When AlVC2 (space group No. 186) is calculated with PBEsol (remark: without LO-TO splitting), the highest zone-center phonon frequency is 844 cm-1.
We ran PBEsol on HfNb2 (space group No. 227) and found that its density of states within about 0.2 eV of the Fermi level is 1.865 states/eV per atom.
We ran SCAN on Sc3Y2Al3N8 (space group No. 8) and found that its mean electron effective mass is 0.49 m_e.
We ran PBEsol on Pb3ZrNb2O9 (space group No. 99) (remark: doubtful: the result may have an error that comes from the set-up or the analysis) and found that its mean distance from the Nb site to its first shell of neighbours is 2.018 Å.
When MgCd2ZnS4 (space group No. 156) (under uniaxial strain of +2% in the [1-100] direction) is calculated with r2SCAN, the volume is 23.4 Å³/atom.
When Si3GeSn2 (space group No. 44) (+2% (001) biaxial strain) is calculated with MACE-MPA-0 (machine-learned potential), the volume is 25.7 Å³/atom.
When Al6As5Sb (space group No. 156) (+0.5% (0001) biaxial strain) is calculated with PBEsol+D3, the theoretical band gap is 0.56 eV.
When FePtNi2 (space group No. 51) (under uniaxial strain of +2.4% in the [100] direction) is calculated with PBE, the density of states within about 0.2 eV of the Fermi level is 0.759 states/eV per atom, the spin polarisation near the Fermi level is -56.01 % and the largest spin moment on one atom is 2.959 μB.
We ran PBE on Zr6Ir7Ni8Al8 (space group Fm-3m) and found that its lattice constant a is 12.08 Å.
When Ir2Pt2GeSi3 (space group No. 6) (under uniaxial strain of +3% in the [100] direction) is calculated with vdW-DF, the density of states within about 0.2 eV of the Fermi level is 0.209 states/eV per atom.
We ran LDA on rock-salt YSe and found that its formation energy is -1.93 eV/atom.
We ran LAK on TaWS2Se2 (space group No. 187) and found that its density of states within about 0.2 eV of the Fermi level is 0.405 states/eV per atom.